The neutral titanium vacancy in TiTaCu [P4/nmm] (24-site supercell) was studied in vdW-DF2, where its near-Fermi-level density of states (DOS, window half-width ≈ 0.4 eV) equals 0.946 states/eV per atom.
Arsenic incorporated on the silicon sublattice (site 3 of 3) in Sc2CoPt3Si4 [P-4m2] (1 out of 16) was studied in HISS, where its near-Fermi-level density of states (DOS, window half-width ≈ 0.4 eV) equals 0.294 states/eV per atom.
Within DFT (PBEsol), SrAg4Zn [P3m1] is found to have a near-Fermi-level density of states (DOS, window half-width ≈ 0.4 eV) of 0.403 states/eV per atom.
Within DFT (PBEsol), the neutral tin vacancy in SnGe7 [Imm2] (32-site supercell) is found to have a near-Fermi-level density of states (DOS, window half-width ≈ 0.4 eV) of 0.218 states/eV per atom.